DFT results

| compound | space group | system | functional | result |
|---|---|---|---|---|
| Zn2HfO4 | C2/m, monoclinic | (100) slab, Zn termination above O, from the bulk band edges | r2SCAN meta-GGA | VBM depth below vacuum 6.3 eV |
| ordered Cd0.5Zn0.5Te0.5Se0.5 | R3m, rhombohedral | (01-18) slab, ZnTe termination above CdSe, from the bulk band edges | r2SCAN+rVV10 | conduction band minimum below the vacuum level 4.3 eV |